DFT results

Pt_Ni in NiSc (P4/mmm) (+3% equibiaxial strain parallel to (001), Pt doping level 6.25%) was studied in GGA-PBEsol, where its lattice constant a equals 3.218 angstrom, its c equals 3.046 angstrom, its mean dopant-site bond length (CN = 14) equals 2.941 angstrom and its ΔV/V (per-atom volumes) equals 0.566 %. B substituting for C (next to 4 V and 2 Zr) in ZrVC2 (P4/mmm) (1 in 16) was studied in DFT-LDA, where its lattice constant a equals 3.128 angstrom, its c equals 4.360 angstrom, its mean dopant-site bond length (CN = 6) equals 2.244 angstrom and its ΔV/V (per-atom volumes) equals 0.534 %.